Ti<sub>2</sub>Hf<sub>2</sub>N<sub>3</sub> in No. 12, (001) surface plane, film 15.2 angstroms in thickness / DFT-PBEsol / work function φ 3.52 eV
ZnNi<sub>8</sub>Co<sub>2</sub> in No. 12, (100) surface plane, film 18.2 angstroms in thickness / DFT-PBEsol / work function φ 4.56 eV
TiAu2Zn2 in Cmcm, (001) surface, 8.6 Å film / BEEF-vdW / work function φ 4.61 eV
Sn<sub>2</sub>Au in No. 15, (001) surface plane, film 4.3 angstroms in thickness / DFT-HSE06 / work function φ 4.17 eV
Ta4NbW in P4/mmm, (110) surface, 9.2 Å film / r2SCAN+SOC / work function φ 4.80 eV
Mo<sub>2</sub>W<sub>2</sub>Ta in No. 166, (0001) surface plane, film 4.6 angstroms in thickness / DFT-PBEsol / work function φ 3.95 eV
RuZr<sub>5</sub> in No. 123, (110) surface plane, film 4.6 angstroms in thickness / DFT-HSE06 / work function φ 3.87 eV
Y<sub>3</sub>Te<sub>2</sub>Se in No. 139, (110) surface plane, film 5.9 angstroms in thickness / DFT-PBEsol / work function φ 3.29 eV
RhCaSiN in No. 129, (100) surface plane, film 5.8 angstroms in thickness / HISS+SOC / work function φ 3.66 eV
TiTa2W4 in C2/m, (001) surface, 7.1 Å film / DFT-r2SCAN / work function φ 4.04 eV
Co<sub>2</sub>MoTi<sub>3</sub>Si<sub>3</sub> in No. 38, (010) surface plane, film 21.5 angstroms in thickness / DFT-HSE06 / work function φ 4.08 eV
IrTiSc in No. 62, (100) surface plane, film 9.7 angstroms in thickness / DFT-PBEsol / work function φ 3.03 eV